TiTaNb2C4(110) in P4mm, t_film = 8.8 Å by r²SCAN -> E_surf 1.55 J m⁻²
NaTaO3 in R3c, (11-20) surface, 5.5 Å film by rev-vdW-DF2 (remark: doubtful: it includes the strain energy of another functional's geometry) -> E_surf 1.12 J m⁻²
MgZn4S5(100) in I-4, t_film = 4.3 Å by PBEsol -> E_surf 0.79 J m⁻²
low cristobalite (SiO2), (100) surface plane, t_film = 10.2 Å by Vashishta (force field) -> E_surf 0.30 J m⁻² [lab value: SiO2 (phase not stated): mean surface energy = 0.2577 J/m² (powder, filler surface in air, sum of dispersion and polar components, gravimetric wetting measurement)]
α-Nb2C(100) in Pnma, t_film = 21.7 Å by PET-MAD-S 1.6 (machine-learned potential) -> E_surf 3.21 J m⁻²
hexagonal InN(11-20), t_film = 3.5 Å by PET-OMAD-S (machine-learned potential) -> E_surf 1.22 J m⁻²
MgCd2ZnTe4(010) in Cm, t_film = 4.6 Å by MACE-MPA-0 (machine-learned potential) -> E_surf 0.17 J m⁻²
Pt2In3Al(010) in Cmmm, t_film = 12.5 Å by PBEsol -> E_surf 1.28 J m⁻²
bcc Nb(001), t_film = 9.9 Å by PBEsol (remark: doubtful: it includes the strain energy of another functional's geometry) -> E_surf 2.58 J m⁻² [lab value: Nb (Im-3m): mean surface energy = 2.1 J/m² (high temperature, printed temperature unit doubtful)]
Nb2AsP(010) in Imm2, t_film = 3.4 Å by LDA (remark: doubtful: it includes the strain energy of another functional's geometry) -> E_surf 2.24 J m⁻²
MoNi4 in I4/m, (110) surface, 12.2 Å film by WC (remark: doubtful: it includes the strain energy of another functional's geometry) -> E_surf 2.86 J m⁻²
B2 NiAl(110), t_film = 12.1 Å by PET-OMat-S (machine-learned potential) -> E_surf 1.57 J m⁻²
MgCdZn2S4(11-20) in R3m, t_film = 5.9 Å by PET-OMAD-S (machine-learned potential) -> E_surf 0.48 J m⁻²
α-Al2O3(0001) in R-3c, t_film = 4.4 Å by MACE-MPA-0+D3(BJ) (machine-learned potential) -> E_surf 2.16 J m⁻² [lab value: Al2O3 (R-3c): mean surface energy = 1 J/m² (from equilibrium with liquid nickel, sessile drop)]
CaMgS2 in R-3m, (11-20) surface, 7.7 Å film by PET-MAD-S 1.6 (machine-learned potential) -> E_surf 0.93 J m⁻²
TaMnSi4(100) in C2/m, t_film = 3.9 Å by PBEsol (remark: doubtful: it includes the strain energy of another functional's geometry) -> E_surf 2.06 J m⁻²
thortveitite-type Y2Si2O7(110), t_film = 16.1 Å by WC (remark: doubtful: it includes the strain energy of another functional's geometry) -> E_surf 1.02 J m⁻²
CdHgTe2(11-20) in P3m1, t_film = 6.9 Å by PBEsol -> E_surf 0.20 J m⁻²
SnSi2CGe2 in Imm2, (100) surface, 5.4 Å film by PBE (remark: doubtful: it includes the strain energy of another functional's geometry) -> E_surf 0.58 J m⁻²
TiGa3 in Pm-3m, (111) surface, 11.4 Å film by PBEsol -> E_surf 0.57 J m⁻²
NbSiAs in P4/nmm, (100) surface, 8.7 Å film by PBE (remark: doubtful: it includes the strain energy of another functional's geometry) -> E_surf 1.89 J m⁻²
Mg2Y Laves phase(10-10), t_film = 10.4 Å by PBE (remark: doubtful: it includes the strain energy of another functional's geometry) -> E_surf 0.90 J m⁻²
MnCoP in Pnma, (010) surface, 3.4 Å film by PBEsol -> E_surf 2.47 J m⁻²
Cu2GaAlO4(10-10) in P-3m1, t_film = 10.1 Å by LDA -> E_surf 1.07 J m⁻²
PtPdZn2(110) in Pmmm, t_film = 8.7 Å by PBEsol -> E_surf 1.51 J m⁻²
baddeleyite-type HfO2(001), t_film = 7.8 Å by TPSS (remark: doubtful: it includes the strain energy of another functional's geometry) -> E_surf 1.52 J m⁻²
wurtzite AlN in P63mc, (11-20) surface, 9.4 Å film by PBE -> E_surf 2.21 J m⁻²
hexagonal GaP(10-10), t_film = 10.1 Å by r²SCAN (remark: doubtful: it includes the strain energy of another functional's geometry) -> E_surf 0.78 J m⁻² [lab value: GaP (zinc-blende, F-43m): surface energy = 1.9 J/m² ((110) face)]
CdZnSe2(010) in Cm, t_film = 6.2 Å by PET-OMAD-S+D3(BJ) (machine-learned potential) -> E_surf 0.57 J m⁻²
EuCo2As2(101) in I4/mmm, t_film = 7.4 Å by SevenNet-0 (machine-learned potential) -> E_surf 0.81 J m⁻²
PdTe2(001) in Pa-3, t_film = 16.9 Å by r²SCAN (remark: doubtful: it includes the strain energy of another functional's geometry) -> E_surf 0.27 J m⁻²
hexagonal MoP(11-20), t_film = 8.0 Å by LDA -> E_surf 2.87 J m⁻²